Computed values

crystal	space group	functional	volume per atom [Å³ per atom]
AcO₈TlW₂	I-4	r2SCAN	16.3
BiLiO₃	Pccn	r2SCAN	11.8